First-principles data

cubic CrRh3 (space group Pm-3m), ferromagnetic alignment by PBEsol+SOC -> density of states within about 0.4 eV of the Fermi level 0.995 states/eV per atom, largest spin moment on one atom 1.722 μB, largest orbital moment on one atom, in size 0.020 μB
orthorhombic AgAu7CuSn3 (space group Imm2) by optPBE-vdW -> density of states within about 0.4 eV of the Fermi level 0.311 states/eV per atom
α-ThSi2-type LaSi2 by DFT-LDA -> density of states within about 0.4 eV of the Fermi level 0.535 states/eV per atom
tetragonal AlSn3Y12 (space group P4/mmm), with the lattice vectors of La12AlSn3 by r2SCAN meta-GGA -> density of states within about 0.4 eV of the Fermi level 1.451 states/eV per atom
orthorhombic CaCdCu4O6 (space group Pmm2), (001) biaxial strain, ε = +0.5% by GGA-PBEsol -> density of states within about 0.4 eV of the Fermi level 0.292 states/eV per atom, energy relative to the unstrained cell 0.274 meV/atom, mean in-plane stress, positive in tension 0.790 GPa
tetragonal V5Zr4 (space group I4/mmm), treated as non-magnetic by HSE06 hybrid DFT -> density of states within about 0.4 eV of the Fermi level 1.100 states/eV per atom
IrSnTe4 (space group C2/m), P2/m order with 0% unlike pairs by HISS -> density of states within about 0.4 eV of the Fermi level 0.316 states/eV per atom
orthorhombic MoSe8Ti2V (space group Pmm2) by r2SCAN+rVV10 -> density of states within about 0.4 eV of the Fermi level 0.459 states/eV per atom
trigonal Mo3S7TaTe (space group P3m1), under +6.75% shear between [11-20] and [1-100] by rev-vdW-DF2 -> density of states within about 0.4 eV of the Fermi level 0.240 states/eV per atom, energy relative to the unstrained cell 19.70 meV/atom, shear stress 4.788 GPa
orthorhombic CoFe5Ga2 (space group Pbam), [100] axis strained uniaxially by -0.5% by GGA-PBEsol -> density of states within about 0.4 eV of the Fermi level 0.755 states/eV per atom, spin polarisation near the Fermi level -50.69 %, largest spin moment on one atom 2.398 μB, energy relative to the unstrained cell 0.145 meV/atom, uniaxial stress, positive in tension -0.852 GPa
orthorhombic Al3Au2GaMn2Rh4Ti4 (space group Fmm2), +3% [010] uniaxial strain, lateral dimensions fixed by HSE06 hybrid DFT -> density of states within about 0.4 eV of the Fermi level 0.265 states/eV per atom
orthorhombic CdNiO2 (space group Pmmm), with the lattice vectors of MgNiO2 by GGA-PBEsol -> density of states within about 0.4 eV of the Fermi level 0.298 states/eV per atom, largest spin moment on one atom 1.268 μB
trigonal S7TeVW3 (space group P3m1), treated as non-magnetic by TM -> density of states within about 0.4 eV of the Fermi level 0.255 states/eV per atom
Au3Ag2Zn (space group Cmmm), -1.5% uniaxial strain along [100], other dimensions held by r2SCAN meta-GGA -> density of states within about 0.4 eV of the Fermi level 0.260 states/eV per atom, energy relative to the unstrained cell 1.765 meV/atom, uniaxial stress, positive in tension -2.199 GPa
orthorhombic Cu3Mo2Pt6W (space group Cmmm), (001) biaxial strain, ε = +1% by r2SCAN+SOC -> density of states within about 0.4 eV of the Fermi level 0.523 states/eV per atom
rhombohedral CoRuSi4 (space group R-3m), 10 GPa by AM05 -> density of states within about 0.4 eV of the Fermi level 0.373 states/eV per atom